Simulation summary

Formula & Symmetry & System & Method & Result \\
\hline
SrTaNO2 & Pmc21 & +1% uniaxial strain along [010] & r2SCAN & electron effective mass m* 0.66 m₀ \\
Ta-Rh-Al compound TaRh₂Al & P4/mmm, tetragonal & - & PET-MAD-S 1.6 (machine-learned potential) & lowest optical-branch frequency at the BZ center (negative for an imaginary mode) 109.5 cm-1 \\